formula, space group, case, method, result, lab value
Ca3Sb2S4Te2, No. 166, +1.5% biaxial strain in the (0001) plane, HSE06+D3(BJ), calculated E_g (direct) 1.237 eV; strain energy 3.624 meV per atom; ⟨σ_∥⟩ (tension positive) 1.535 GPa, -
Bi2O3, Fdd2, -, LDA, calculated E_g (direct) 1.464 eV, "Bi2O3 (β, tetragonal, P-421c): band gap = 2.58 eV"
ZrTi2O6 (zirconium titanium oxide), No. 8, at 5 GPa, HSE, calculated E_g (direct) 4.784 eV, -
InGaSSe2, Cc, "-1.5% biaxial strain in the (010) plane, other dimensions held", HSE, calculated E_g (direct) 2.133 eV, -